{"compound": "H₂CuSeO₅", "space_group": "P1̄, No. 2", "system": "neutral oxygen vacancy defect (Vac_O) (site 5 of 5), 36-atom host supercell", "method": "HSE06", "computed HOMO-LUMO gap [eV]": 2.969, "net spin magnetisation per cell [Bohr magnetons]": 4, "maximum local spin moment [Bohr magnetons]": 0.810}
{"compound": "Ba₂HgSb₂", "space_group": "Cmc2₁, No. 36", "system": "neutral antimony vacancy defect (Vac_Sb) (6-fold site), 30-atom host supercell", "method": "HSE06", "computed HOMO-LUMO gap [eV]": 0.000}
{"compound": "KLi₆BiO₆", "space_group": "R3̄m, No. 166", "method": "HSE06", "computed HOMO-LUMO gap [eV]": 3.203}
{"compound": "Na₂Li₂RuO₄", "space_group": "C2/m, No. 12", "system": "zinc atom occupying a lithium lattice site (Zn_Li), site fraction 1/6", "method": "r2SCANh", "remark": "not the ground state", "computed HOMO-LUMO gap [eV]": 0.387, "net spin magnetisation per cell [Bohr magnetons]": 5, "maximum local spin moment [Bohr magnetons]": 1.178}